a-InGaZnO4 (low density, 5.53 g/cc), O atom (bonded to 2 In and 2 Zn at 2.04 to 2.22 Å), pristine, quenched model 2
functional: r2SCAN with semicore states
remark: such values missed their lab check; a learned potential made the glass; the sign means little, as η is near 1
nuclear quadrupole coupling constant C_Q of ¹⁷O: 2.84 MHz